DFT results

SnCdO2 in Pm, #6 / DFT (PBE) / average distance from the Cd site to its 4 nearest neighbors: 2.319 Å
Cd2Al3InSe8 in C2 / DFT (PBEsol) / average distance from the Cd site to its 4 nearest neighbors: 2.644 Å
Cd4S3Se in Pm / DFT (PBEsol) / average distance from the Cd site to its 4 nearest neighbors: 2.552 Å
Cd3Al3InSc2O12 in Cm, #8 / DFT (r2SCAN) / average distance from the Cd site to its 4 nearest neighbors: 2.161 Å
CdZnO2 in Cm / DFT (PBE) / average distance from the Cd site to its 4 nearest neighbors: 2.216 Å
thortveitite-type Cd2As2O7 / DFT (PBEsol) / average distance from the Cd site to its 4 nearest neighbors: 2.257 Å
Zn5CdO6 in Cm, #8 / DFT (PBE) / average distance from the Cd site to its 4 nearest neighbors: 2.196 Å